Calculated properties

Formula; Space group; System; Method; Remark; Result
VIr3; Pm-3m; -; MACE-MPA-0 (machine-learned potential); -; enthalpy of formation -0.47 eV atom⁻¹
U2Ni2Sn; P4/mbm; -; BEEF-vdW; -; "density of states N(E) averaged over approximately E_F ± 0.2 eV 1.571 states/eV per atom; spin polarization near the Fermi level 58.33 %; maximum site-projected spin moment 0.957 μ_B"
Ir3MoZr4; No. 139; -; r2SCAN; -; "length of lattice vector a 4.691 angstrom; unit-cell parameter c 12.97 angstrom"
ordered In0.8Ga0.2P0.8As0.2; No. 119; -; PET-MAD-S 1.6 (machine-learned potential); -; "second-order elastic constant C44 43.85 GPa; Poisson's ratio (Hill) 0.284; estimated Vickers hardness (empirical correlation) 4.957 GPa; polycrystalline longitudinal sound velocity 4.751 km s⁻¹; isotropic aggregate V_S 2.609 km s⁻¹; Debye temperature derived from elastic moduli 295.9 K"
CsTaCl6; C2/m; -; r2SCAN; -; average volume per atom 33.3 Å3/atom
BiBa4I5; No. 71; neutral Ba-site vacancy (7-fold site), 30-atom cell; r2SCAN+D3(BJ)-ATM; -; "net spin magnetic moment per cell 2 μ_B; maximum site-projected spin moment 0.614 μ_B"
ordered Ta0.25Nb0.75NiPt; No. 25; -; optB88-vdW; doubtful: it includes the strain energy of another functional's geometry; ΔH_mix relative to NbNiPt (Pmmn) and TaNiPt (Pmmn) 0.356 meV/atom
Al3Sc5; No. 12; -; r2SCAN+SOC; -; density of states N(E) averaged over approximately E_F ± 0.4 eV 0.939 states/eV per atom
SnGe7SeTe7; P1; neutral Ge vacancy (site 4 of 7), 32-atom cell; HSE06; -; "theoretical widest gap in the density of states around E_F 0.388 eV; theoretical electronic gap between occupied and empty levels 0.000 eV"
RhNb; No. 123; W atom occupying a Nb lattice site, 6.25% W; TM; -; density of states N(E) averaged over approximately E_F ± 0.4 eV 0.820 states/eV per atom
Pt2Mg5Ba; No. 71; -; SevenNet-l3i5 (machine-learned potential); -; average volume per atom 24.2 Å3/atom
W4Ti3; -; (0001) film, about 13 Å thick ({111} on the underlying cubic axes); MS-PBEl; -; density of states N(E) averaged over approximately E_F ± 0.2 eV 0.875 states/eV per atom